Computed values

compound  space group  system  method  remark  result
AuInTe2  Pccm  -  rVV10  doubtful: the gap is so narrow that the bands may be inverted  m_e* 0.21 m_e
trigonal V₂W₃CN₄  P3m1, trigonal  neutral carbon monovacancy, cell size N_atoms = 40  HISS  doubtful: the average over energy may be far from the value at the Fermi level itself, and can even change the other way  density of states within about 0.4 eV of the Fermi energy 0.347 states/eV per atom
orthorhombic MgYCu  Pbcm, orthorhombic  -  optB88-vdW  -  density of states within about 0.4 eV of the Fermi energy 0.702 states/eV per atom
Ag4In  R-3m  -  mBEEF  doubtful: it includes the strain energy of another functional's geometry  formation energy per atom 0.03 eV per atom
monoclinic KAlS₂  C2/c, monoclinic  (001) surface, 5.1 Å thin film  DFT-HSE06  doubtful: the cells may differ in a second way, such as a distortion that only some of them made, so their differences needn't come from the stated change  ionisation energy 5.68 eV
TiP2S6  R3  sheet, 2 layers  r2SCAN+D3(BJ)  -  directionally averaged hole effective mass (harmonic mean) 1.480 m_e
monoclinic Sc₅Al₃N₈  P2/m, monoclinic  neutral scandium monovacancy (site 2 of 4), cell size N_atoms = 32  DFT-r2SCAN  doubtful: the moment doesn't fit the electron count, so bands are partly filled on this k-mesh  net spin magnetization integrated over the cell 0.549 μB; maximum local spin moment 0.144 μB
KAl2NbO6  C2/c  neutral Nb vacancy, 40-atom cell  vdW-DF2  -  net spin magnetization integrated over the cell 5 μB; maximum local spin moment 1.008 μB
triclinic ZrW₆B₇  P1̄, triclinic  near pair  HSE12  doubtful: it includes the strain energy of another functional's geometry  pair interaction energy E_int (negative values indicate attraction) 0.129 eV
rhombohedral Sc₂Cu₃Ga  R3̄m, rhombohedral  -  SG4  -  density of states within about 0.4 eV of the Fermi energy 0.826 states/eV per atom
Ni2AlO4  I41/amd  Si substituting for Al, 1 in 4  HISS  -  net spin magnetization integrated over the cell 13 μB
Zn3Ga3Al  R-3  neutral Zn-on-Ga antisite, 28-atom cell  optPBE-vdW  -  density of states within about 0.4 eV of the Fermi energy 0.305 states/eV per atom